First-principles data

1. unsupported 5-cation-layer (111) slab cleaved from ferroelectric o-Hf0.5Zr0.5O2 (Pca21), alternating hafnium and zirconium planes, polar along c, strained +3% in both in-plane directions, both faces bare: r2SCAN+rVV10 (remark: not checked against measurements) E_rel of the parent bulk at equal strain (ref. unstrained bulk m-phase, P21/c) 100.4 meV per cation, vacuum level step across the film (positive-polarization side minus negative-polarization side) -0.53 eV
2. reaction CCHCHCHC* → CHCHCHC* + C* on Si-terminated ZrSi2(021) (axes c < a < b): harmonic transition-state theory on rev-vdW-DF2 (remark: this method missed its lab check on barriers) 200 °C forward rate constant, log10(k/s⁻¹) 3.6, 300 °C forward rate constant, log10(k/s⁻¹) 5.2, 400 °C forward rate constant, log10(k/s⁻¹) 6.3, log10 of the site-normalized backward rate constant in s⁻¹ at unit coverages, 300 °C 0.1
3. α-aluminum oxide (R-3c), fluorine-on-oxygen substitution neighboring a magnesium-on-aluminum substitution (F_O–Mg_Al), charge 0, atom: O with 3 Al at 1.81 to 1.94 Å and 1 Mg at 1.93 Å, 1.9 Å from the defect: PBEsol ΔSCF on r2SCAN geometries (remark: such values missed their lab check) O 1s binding energy shift with respect to the pristine bulk -0.47 eV
4. amorphous Si3N4, surface groups: 4.3 NH2/nm² + 4.3 NH/nm², Mo(CO)6 adsorbed on a full inhibitor layer of methanesulfonic acid (bound by MeSO3H + NH2* → CH3SO3* + NH3; 3.4 per nm²), supercell area of 1.16 nm²: transition-state theory on r2SCAN+rVV10 (remark: not checked against measurements; one patch of a glass that a learned potential made; the slab has a lower form; with estimated vibrations) activation energy for molecular desorption from the Arrhenius equation at 250 °C 0.55 eV, log10(A_des / s⁻¹) for molecular desorption at 250 °C 16.4, log10 of the molecular desorption rate constant in s⁻¹ at 150 °C 9.8, log10 of the molecular desorption rate constant in s⁻¹ at 250 °C 11.1, log10 of the molecular desorption rate constant in s⁻¹ at 350 °C 11.9